{"compound": "Hf3CuZn8", "space_group": "Cm", "system": "neutral N_i center, 36-atom cell", "method": "optB88-vdW", "density of states N(E) averaged over approximately EF ± 0.4 eV [states/eV per atom]": 0.515}
{"compound": "TaPtS2Se2", "system": "Cl_Se center (next to 2 Pt and 1 Ta) in a sheet, 12.5% Cl", "method": "DFT (PBEsol)", "density of states N(E) averaged over approximately EF ± 0.4 eV [states/eV per atom]": 0.239}
{"compound": "CdGeP2", "space_group": "Cm", "method": "DFT (r2SCAN)", "density of states N(E) averaged over approximately EF ± 0.4 eV [states/eV per atom]": 0.219}
{"compound": "δ-Pd2Al3", "space_group": "P-3m1", "system": "Co substituting for Pd, 1 in 18", "method": "vdW-DF-cx", "remark": "doubtful: the average over energy may be far from the value at the Fermi level itself, and can even change the other way", "density of states N(E) averaged over approximately EF ± 0.4 eV [states/eV per atom]": 0.251}
{"compound": "Co5CuAl6", "space_group": "Cmmm", "method": "DFT (LDA)", "density of states N(E) averaged over approximately EF ± 0.4 eV [states/eV per atom]": 0.566, "maximum local spin moment [μB]": 0.001}
{"compound": "MgLa12In3", "space_group": "P4/mmm", "system": "Hf substituting for La (site 2 of 5), 4.17% Hf", "method": "optB88-vdW", "remark": "doubtful: the cells may differ in a second way, such as a distortion that only some of them made, so their differences needn't come from the stated change", "density of states N(E) averaged over approximately EF ± 0.4 eV [states/eV per atom]": 1.289}
{"compound": "Pt7Ge", "space_group": "Fm-3m", "system": "neutral V_Ge center, 32-atom cell", "method": "DFT (r2SCAN)", "density of states N(E) averaged over approximately EF ± 0.4 eV [states/eV per atom]": 0.985}
{"compound": "HfTaZr", "space_group": "P3m1", "method": "hybrid DFT (HSE06)", "density of states N(E) averaged over approximately EF ± 0.4 eV [states/eV per atom]": 0.971}
{"compound": "Hf3TiCr2Si4", "space_group": "Amm2", "method": "DFT (r2SCAN)", "density of states N(E) averaged over approximately EF ± 0.4 eV [states/eV per atom]": 0.471, "highest Γ-point phonon frequency of the simulation cell [cm⁻¹]": 486.6}
{"compound": "MoIrSi", "space_group": "Pnma", "method": "DFT (r2SCAN)", "density of states N(E) averaged over approximately EF ± 0.4 eV [states/eV per atom]": 0.671}
{"compound": "Pd2Si", "space_group": "P31m", "method": "DFT (LDA)", "density of states N(E) averaged over approximately EF ± 0.4 eV [states/eV per atom]": 0.214}
{"compound": "Ca3Hf2TaN6", "space_group": "C2/m", "system": "Zr_Hf center, 1 in 6", "method": "r2SCAN+SOC", "density of states N(E) averaged over approximately EF ± 0.4 eV [states/eV per atom]": 0.158}
{"compound": "Pd6AuSn12", "space_group": "R-3", "method": "hybrid DFT (HSE06)", "remark": "doubtful", "density of states N(E) averaged over approximately EF ± 0.4 eV [states/eV per atom]": 0.424}
{"compound": "VW2TaS8", "space_group": "P3m1", "system": "neutral v_W center (site 1 of 2), 36-atom cell", "method": "DFT (PBEsol)", "density of states N(E) averaged over approximately EF ± 0.4 eV [states/eV per atom]": 0.353, "degree of spin polarisation around EF [%]": -10.92, "maximum local spin moment [μB]": 1.079}
{"compound": "AuInBi", "space_group": "C2/m", "system": "As_Bi center, 1 in 8", "method": "hybrid DFT (HSE06)", "density of states N(E) averaged over approximately EF ± 0.4 eV [states/eV per atom]": 0.324}
{"compound": "Ta", "space_group": "Im-3m", "method": "MN12-L", "density of states N(E) averaged over approximately EF ± 0.4 eV [states/eV per atom]": 1.263}
{"compound": "Ta8CdRh23", "space_group": "P4/mmm", "method": "TM", "density of states N(E) averaged over approximately EF ± 0.4 eV [states/eV per atom]": 0.594}
{"compound": "Au4Si", "space_group": "C2221", "system": "Sn_Si center, 1 in 6", "method": "DFT (r2SCAN)", "density of states N(E) averaged over approximately EF ± 0.4 eV [states/eV per atom]": 0.160}
{"compound": "Mg12B23C", "space_group": "R32", "system": "far pair", "method": "DFT (PBEsol)", "density of states N(E) averaged over approximately EF ± 0.4 eV [states/eV per atom]": 0.217, "pair association energy (negative favors association) [eV]": -0.004}
{"compound": "USeTe", "space_group": "Pnma", "system": "neutral V_U center, 24-atom cell", "method": "DFT (LDA)", "density of states N(E) averaged over approximately EF ± 0.4 eV [states/eV per atom]": 1.958, "degree of spin polarisation around EF [%]": 82.11, "net spin magnetisation per cell [μB]": 10.54, "maximum local spin moment [μB]": 1.585}
{"compound": "delafossite PdCoO2", "space_group": "R-3m", "system": "Si substituting for Co, 1 in 7", "method": "DFT (r2SCAN)", "density of states N(E) averaged over approximately EF ± 0.4 eV [states/eV per atom]": 0.314}
{"compound": "fluorite-type AuAl2", "system": "Pt_Al center, 1 in 16", "method": "WC", "density of states N(E) averaged over approximately EF ± 0.4 eV [states/eV per atom]": 0.342}
{"compound": "HfAlC2", "space_group": "P4/mmm", "system": "Zn_Al center, 1 in 8", "method": "DFT (r2SCAN)", "density of states N(E) averaged over approximately EF ± 0.4 eV [states/eV per atom]": 0.499}
{"compound": "CaPd3Al2", "space_group": "P6/mmm", "method": "hybrid DFT (HSE06)", "remark": "doubtful", "density of states N(E) averaged over approximately EF ± 0.4 eV [states/eV per atom]": 0.225}
{"compound": "CsCl-type CoSi", "space_group": "Pm-3m", "method": "r2SCAN+SOC", "density of states N(E) averaged over approximately EF ± 0.4 eV [states/eV per atom]": 0.512, "maximum local spin moment [μB]": 0.938, "largest single-atom μ_orb (magnitude) [μB]": 0.017}
{"compound": "Ba2Pt3", "space_group": "C2/c", "system": "neutral Pt vacancy (site 2 of 2), 30-atom cell", "method": "DFT (r2SCAN)", "density of states N(E) averaged over approximately EF ± 0.4 eV [states/eV per atom]": 0.352}
{"compound": "Zr2V3Pt", "space_group": "P63/mmc", "system": "neutral Pt_Zr center, 36-atom cell", "method": "hybrid DFT (HSE06)", "density of states N(E) averaged over approximately EF ± 0.4 eV [states/eV per atom]": 0.629}
{"compound": "Pt5TlP", "space_group": "P4/mmm", "system": "neutral N_i center, 28-atom cell", "method": "optPBE-vdW", "density of states N(E) averaged over approximately EF ± 0.4 eV [states/eV per atom]": 0.331}
{"compound": "NpAl2", "space_group": "Fd-3m", "system": "Zr_Np center, 1 in 8", "method": "DFT (r2SCAN)", "density of states N(E) averaged over approximately EF ± 0.4 eV [states/eV per atom]": 0.838, "degree of spin polarisation around EF [%]": 49.02, "net spin magnetisation per cell [μB]": 32.41, "maximum local spin moment [μB]": 4.077}
{"compound": "HfZr2TiN4", "space_group": "P3m1", "system": "neutral V_N center (next to 3 Hf and 3 Zr), 32-atom cell", "method": "DFT (PBEsol)", "density of states N(E) averaged over approximately EF ± 0.4 eV [states/eV per atom]": 0.334}
{"compound": "SrCu4As2", "space_group": "P42/mnm", "system": "Ag_Cu center, 1 in 16", "method": "DFT (LDA)", "density of states N(E) averaged over approximately EF ± 0.4 eV [states/eV per atom]": 0.259}
{"compound": "Sc4Te4Se", "space_group": "C2/m", "system": "P_Te center (5-fold site), 1 in 12", "method": "SOGGA", "density of states N(E) averaged over approximately EF ± 0.4 eV [states/eV per atom]": 0.437}